DFT results

Task: estimate the r2SCAN+rVV10 result for the reaction Si-H + H2O → Si-OH + H2 of one molecule with one Si-H bond in hydrogenated amorphous silicon nitride (SiN:H) with 20% H (modelled as Si44N62H26) (at one 1.48 Å bond picked as typical, with the attacked Si bonded to H at 1.48, N at 1.74, N at 1.75 and N at 1.78 Å, and the leaving H to 1 Si) (remark: this method missed its lab check on reaction energies; the glass is a bond-switching model).
Answer: net reaction energy (zero at infinitely separated molecule and glass, byproduct evolved as free gas, exothermic negative) -1.16 eV

Q: What does r2SCAN+rVV10 give for the reaction O-H* + SiH(NMe2)3 → O-Si(NMe2)3* + H2 (SiH(NMe2)3 = tris(dimethylamino)silane) on a-SiO2 slab with 4.1 surface OH per nm² (surface cell area 1.45 nm²) (remark: not checked against measurements; one patch of a glass that a learned potential made; the slab has a lower form)?
A: The ΔE, separated reactants → adsorbed products is -1.88 eV, the reaction energy to the fully separated products, referenced to the separated reactants is -1.81 eV, the ΔEr for non-interacting reactants going to non-interacting products, with the surface annealed is -1.94 eV and the E_des of the gaseous product is 0.08 eV.

Q: What does rev-vdW-DF2 give for cyclo[CH(O)CHCHCHCH]* → C5H5* + O* on the Co(0001) surface (remark: not checked against measurements)?
A: The energy change of the surface reaction, each species adsorbed on its own is -1.14 eV.

Q: What does r2SCAN+rVV10 give for the etch step *Ru + *O → RuO(g) (the Ru is an adatom, and takes O from the terrace) on Ru(0001) with a terrace O coverage of 1.0 nm⁻² (1.01 nm² supercell) (remark: not checked against measurements; its electronic state is in doubt; the open-shell product is less sure)?
A: The energy of reaction with the products at infinite separation is 5.48 eV, the desorption energy of the volatile product is 5.15 eV and the negative of the adsorption energy of the gaseous product in its most stable adsorbed form found is 5.30 eV.

Task: estimate the r2SCAN+rVV10 result for the reaction SiMe3(NEt2) → C7H18NSi* + H* (by C-H scission, on the surface's metal atoms; SiMe3(NEt2) = (diethylamino)trimethylsilane) on pristine TiN(100) (surface cell area 1.16 nm²) (remark: not checked against measurements).
Answer: E(adsorbed products) − E(separated reactants), with the surface annealed -0.26 eV

Task: estimate the ωB97M-V//r2SCAN+rVV10 result for the reaction CH3* + H* → CH4(g) (recombinative desorption) at two neighbouring top atoms (Sc-CH3 and Ga-H) on H-passivated GaN(0001), except at the reaction site (H coverage of 3/4 monolayer, surface supercell of 1.05 nm²) (remark: not checked against measurements).
Answer: E_rxn to fully separated products 1.12 eV

Q: What does optB88-vdW//r2SCAN+rVV10 give for the reaction Si-H* + Ru(EtCp)2 → Si-Ru(EtCp)* + EtCpH (Ru(EtCp)2 = bis(ethylcyclopentadienyl)ruthenium) on H-terminated 4H-SiC(0001) (one H per surface Si atom) (surface cell area 0.98 nm²) (remark: not checked against measurements; on the hexagonally stacked one of this polytype's two terraces)?
A: The reaction energy to the fully separated products, referenced to the separated reactants is 1.43 eV.

Task: estimate the rev-vdW-DF2 result for cleavage of hydrogen from surface-bound CH3CCH2, with CH2CCH2 and H both staying adsorbed, on NiSi2(111) terminated by silicon (remark: not checked against measurements).
Answer: energy change of the surface reaction, each species adsorbed on its own 0.00 eV

Q: What does optB88-vdW//rev-vdW-DF2 give for HCl_ads → Cl_ads + H_ads on the (110) surface of molybdenum (remark: not checked against measurements)?
A: The energy change of the surface reaction, each species adsorbed on its own is -2.47 eV.

Task: estimate the optB88-vdW//rev-vdW-DF2 result for cleavage of oxygen from surface-bound MoOBr4, with MoBr4 and O both staying adsorbed, on Mo3Si(110) terminated by silicon (remark: this method puts whole depositions too far uphill).
Answer: energy change of the surface reaction, each species adsorbed on its own -0.24 eV

Q: What does rev-vdW-DF2 give for the surface reaction Mo(OH)Cl4(ads) → MoCl4(ads) + OH(ads) on Mo/N-terminated β-Mo2N(001) (remark: this method puts whole depositions too far uphill)?
A: The energy change of the surface reaction, each species adsorbed on its own is -0.25 eV.

Q: What does rev-vdW-DF2 give for the reaction HCl* → Cl* + H* on Al/Sc-terminated Al3Sc(111) precovered with 8.6 Cl per nm² (supercell area of 1.16 nm²) (remark: not checked against measurements)?
A: The energy change of the surface reaction, each species adsorbed on its own is -1.38 eV.

Task: estimate the rev-vdW-DF2 result for scission of surface-bound SiH3CH3 into surface-bound CH3 and SiH3 on the Ni/Si termination of NiSi(111) (remark: not checked against measurements).
Answer: energy change of the surface reaction, each species adsorbed on its own -1.20 eV

Task: estimate the r2SCAN+rVV10//rev-vdW-DF2 result for the reaction CF3* → CF2* + F* on Rh(111) (remark: not checked against measurements; the slab's lower magnetic state isn't used).
Answer: energy change of the surface reaction, each species adsorbed on its own -0.21 eV

Task: estimate the RPBE//rev-vdW-DF2 result for the reaction Ir(MeCp)(cod)* + O* → Ir(MeCp)* + cyclo[CH(O)CH2CH2CHCHCH2CH2CH]* on Ir(111) (cod: 1,5-cyclooctadiene) (remark: this method puts whole depositions too far uphill).
Answer: energy change of the surface reaction, each species adsorbed on its own -0.93 eV

Q: What does rev-vdW-DF2 give for cleavage of hydrogen from surface-bound CH3CC, with CH2CC and H both staying adsorbed, on NbSi2(10-12) terminated by silicon (remark: not checked against measurements)?
A: The energy change of the surface reaction, each species adsorbed on its own is 0.23 eV.

Q: What does RPBE//rev-vdW-DF2 give for the reaction Co(Me-amd)* → Co(CH3NC(CH3)NCH2)* + H* on Al/Co-terminated CoAl(110) (Me-amd: N,N'-dimethylacetamidinate) (remark: this method puts whole depositions too far uphill; the program warned about an electronic state)?
A: The energy change of the surface reaction, each species adsorbed on its own is -0.66 eV.

Q: What does ωB97M-V//r2SCAN+rVV10 give for the reaction SiH4(g) + Cl* → SiH3* + HCl(g) (exchange with a surface group; the two bonds swap partners) at a surface Ge atom next to Ge on Cl-covered Si(001)-2×1 (2.36 nm² supercell) (remark: not checked against measurements; other bonds change too)?
A: The reaction energy with both reactants and products at infinite separation is 0.15 eV and the reaction energy from separated reactants to adsorbed products, before desorption is 0.22 eV.

Q: What does rev-vdW-DF2 on r2SCAN+rVV10 geometries give for the reaction Si-N + HBr → Si-Br + H-N of one molecule with one Si-N bond in hydrogenated amorphous silicon carbonitride (SiCN:H) with 39% H (modelled as Si36N22C28H54) (at one 1.77 Å bond picked for a low transition state, with the attacked Si bonded to 1 H, 1 N and 2 C, and the leaving N to 1 H and 2 Si at angles of 114° and 121° to the bond) (remark: the same calculation in r2SCAN+rVV10 missed its lab check on reaction energies; the glass is a bond-switching model)?
A: The product-state energy with the free molecule plus empty glass as the zero of energy (negative = more stable) is -1.52 eV.

Task: estimate the r2SCAN+rVV10 result for the etch step (*Si)SiF3 + F2(g) → *SiF + SiF4(g) (F2 breaking the last Si-Si back bond) on Si(111), with one H on each top Si atom (1.15 nm² cell) (remark: not checked against measurements).
Answer: energy of the separated products relative to the separated reactants -7.91 eV

Task: estimate the rev-vdW-DF2//r2SCAN+rVV10 result for the reaction O-[C6H11]* + HfCl4 → O-HfCl3* + [C6H11]Cl at a full inhibitor layer of 3-hexyne (bound by hexyne + H* → C6H11*; 2.7 per nm²), less one molecule per cell, on a-TiO2 slab with 4.1 surface OH per nm² (surface cell area 1.46 nm²) (remark: not checked against measurements; one patch of a glass that a learned potential made).
Answer: ΔE, separated reactants → adsorbed products -0.78 eV

Q: What does rev-vdW-DF2 give for breakdown of CHC(CH)OH already adsorbed on nickel (111) into CHCOH* and CH* (remark: not checked against measurements)?
A: The energy change of the surface reaction, each species adsorbed on its own is -0.18 eV.

Q: What does ωB97M-V//r2SCAN+rVV10 give for the reaction O-H* + Hf(NEtMe)4 → O-Hf(NEtMe)3* + HNEtMe (first ligand exchange) on hydroxylated monoclinic HfO2(001), with 7.6 bridging OH per nm² (1.06 nm² cell) (remark: not checked against measurements)?
A: The reaction energy with both reactants and products at infinite separation is -2.16 eV, the energy of reaction from isolated reactants to isolated products, at the best site identified is -3.16 eV, the reaction energy from separated reactants to adsorbed products, before desorption is -3.03 eV and the desorption energy of the gas-phase product is 0.87 eV.

Q: What does RPBE//rev-vdW-DF2 give for the reaction SiHI3* → SiHI2* + I* on Ru/Si-terminated CsCl-type RuSi(110) (remark: not checked against measurements)?
A: The energy change of the surface reaction, each species adsorbed on its own is -1.68 eV.

Task: estimate the r2SCAN on r2SCAN+rVV10 geometries result for the reaction Si-O + H2O → Si-OH + H-O of one molecule with one Si-O bond in SiCO glass without hydrogen (carbon content 9 at.%, represented by Si42C10O64) (a single typical 1.61 Å bond between the attacked Si (bound to 4 O) and the leaving O (bound to 2 Si, bond angle 129°)) (remark: the same calculation in r2SCAN+rVV10 missed its lab check on reaction energies; the glass is a bond-switching model; the attacked bond doesn't fully break).
Answer: product-state energy with the free molecule plus empty glass as the zero of energy (negative = more stable) 0.51 eV

Task: estimate the rev-vdW-DF2 result for the H-transfer step from adsorbed CCCHCHCHCHCHO to the Cu(111) surface, CCCHCHCHCHCHO* → CCCHCHCHCHCO* + H* (remark: not checked against measurements).
Answer: energy change of the surface reaction, each species adsorbed on its own 0.60 eV

Q: What does ωB97M-V//r2SCAN+rVV10 give for the reaction OH* + Si(nBu)(OH)3 → C4H11O3Si* + H2O (Si(nBu)(OH)3 = butyltrihydroxysilane) on a-Al2O3 slab with 7.2 surface OH per nm² (surface cell area 1.11 nm²) (remark: not checked against measurements; one patch of a glass that a learned potential made; the slab has a lower form)?
A: The ΔE, separated reactants → adsorbed products is -1.36 eV, the reaction energy to the fully separated products, referenced to the separated reactants is -0.50 eV and the E_des of the gaseous product is 0.86 eV.

Q: What does optB88-vdW//rev-vdW-DF2 give for the dissociation of adsorbed CH3CH into adsorbed CH3 and CH on the Si-terminated Mo5Si3(110) surface (remark: not checked against measurements)?
A: The energy change of the surface reaction, each species adsorbed on its own is -0.09 eV.

Task: estimate the PBE0-D3(BJ) on r2SCAN+rVV10 geometries result for the reaction B-O + H2O → B-OH + H-O of one molecule with one B-O bond in BPSG with an atomic ratio B:P:Si = 3:2:14 (modeled as Si28B6P4O75) (at one 1.36 Å bond of the attacked BO3 unit, selected for low transition-state energy, the leaving O bridging 1 B and 1 Si at an angle of 160°) (remark: the same calculation in r2SCAN+rVV10 missed its lab check on reaction energies; the glass is a bond-switching model).
Answer: product-state energy with the free molecule plus empty glass as the zero of energy (negative = more stable) -0.64 eV

Task: estimate the rev-vdW-DF2 result for the Langmuir–Hinshelwood step H2* + I* → HI* + H* on Al-terminated Al3Ta(110) (remark: not checked against measurements).
Answer: energy change of the surface reaction, each species adsorbed on its own 1.56 eV

Task: estimate the optB88-vdW//r2SCAN+rVV10 result for the reaction HfCl4 → HfCl3* + Cl* at a full inhibitor layer of butanethiol (bound by BuSH + OH* → C4H9S* + H2O; 5.2 per nm²), less one molecule per cell, on a-InGaZnO4 slab with 6.9 surface OH per nm² (surface cell area 1.16 nm²) (remark: not checked against measurements; one patch of a glass that a learned potential made; the slab has a lower form).
Answer: ΔE, separated reactants → adsorbed products -1.96 eV

Task: estimate the optB88-vdW//r2SCAN+rVV10 result for the reaction O-H* + Hf(NMe2)4 → O-Hf(NMe2)3* + HNMe2 (Hf(NMe2)4 = tetrakis(dimethylamido)hafnium) at a full inhibitor layer of (dimethylamino)trimethylsilane (bound by SiMe3(NMe2) + H* → SiC3H9* + C2H7N; 2.7 per nm²) on native oxide of tungsten, modeled as amorphous WO3 with 4.1 OH per nm² (surface cell area 1.46 nm²) (remark: not checked against measurements; a surface atom is drawn up, over an unknown barrier; one patch of a glass that a learned potential made).
Answer: ΔE, separated reactants → adsorbed products 0.33 eV and reaction energy to the fully separated products, referenced to the separated reactants 1.23 eV